Formula & Space group & Case & Theory & Remark & Result \\
\hline
In$_2$AuLa$_6$ & P$\bar{6}$2m & - & HISS & - & mean density of states in a window of roughly ±0.4 eV centred on E$_F$ 1.065 states/eV per atom \\
W$_3$O$_8$ & P2/c & $\mathrm{Ta_{W}}$ (site 1 of 2), Ta doping level: 16.7% & r2SCAN+SOC & doubtful: the average over energy may be far from the value at the Fermi level itself, and can even change the other way & mean density of states in a window of roughly ±0.4 eV centred on E$_F$ 0.320 states/eV per atom \\
SrCa2In2Ge & Cmcm & neutral Ge vacancy, 36-atom cell & HSE06 & - & mean density of states in a window of roughly ±0.4 eV centred on E$_F$ 0.362 states/eV per atom \\
Zn$_6$Ti & R$\bar{3}$m & $\mathrm{Vac_{Zn}}^{0}$ (next to 1 Ti and 10 Zn), supercell of 28 atoms & PBEsol & - & mean density of states in a window of roughly ±0.4 eV centred on E$_F$ 0.436 states/eV per atom \\
Cs2TaBr4I2 & I4/mmm & - & TM & - & mean density of states in a window of roughly ±0.4 eV centred on E$_F$ 0.750 states/eV per atom \\
Ge$_5$Se$_6$ & C2/m & $\mathrm{S_{Se}}$ (site 1 of 2), S doping level: 16.7% & LDA & - & mean density of states in a window of roughly ±0.4 eV centred on E$_F$ 0.401 states/eV per atom \\
Pt$_2$Ti$_2$S$_3$Se$_5$ & Pm & $\mathrm{Vac_{S}}^{0}$ (site 1 of 3), supercell of 24 atoms & r2SCAN+D3(BJ) & - & mean density of states in a window of roughly ±0.4 eV centred on E$_F$ 0.349 states/eV per atom \\
Rh9Co2Zn & P4/mmm & neutral Rh vacancy (site 1 of 4), 48-atom cell & r2SCAN+rVV10 & - & mean density of states in a window of roughly ±0.4 eV centred on E$_F$ 1.053 states/eV per atom; degree of spin polarisation around E$_F$ -25.62 %; total spin magnetic moment of the cell 31.87 Bohr magnetons; largest on-site spin moment 2.261 Bohr magnetons \\